Simulation summary

Ti2Nb3Co5 (space group P4/mmm, no. 123), on the lattice of Ti2Nb3Ru5 / PET-OMat-S (machine-learned potential) / arithmetic mean of the Voigt and Reuss shear moduli 25.08 GPa / Young's modulus E in the Hill approximation 69.97 GPa / single-crystal elastic constant C11 161.8 GPa / single-crystal elastic constant C12 80.49 GPa / single-crystal elastic constant C13 144.8 GPa / single-crystal elastic constant C33 183.0 GPa